DFT results

We ran r2SCAN+rVV10 on a Fe-for-Bi substitution in paraguanajuatite (Bi2Se3) and found that its Bader charge on Fe for defect charge state q = 0 is 1.16 e and its Bader charge on Fe for defect charge state q = -1 is 1.01 e. We ran DFT (r2SCAN) on the Fe interstitial in LiNbO3-type LiTaO3 (remark: the guest may have taken a host atom's site) and found that its Bader charge on Fe for defect charge state q = +5 is 1.98 e, its Bader charge on Fe for defect charge state q = +3 is 1.87 e, its Bader charge on Fe for defect charge state q = +2 is 1.49 e and its Bader charge on Fe for defect charge state q = +1 is 1.20 e. When a Fe-for-Al substitution in ordered AlSb0.125As0.875 (F-43m) (ordered-alloy host, Wyckoff position 16e, coordinated by 3 As and 1 Sb (mean bond length 2.49 Å)) is calculated with DFT (r2SCAN), the Bader charge on Fe for defect charge state q = 0 is 0.78 e and the Bader charge on Fe for defect charge state q = -1 is 0.68 e.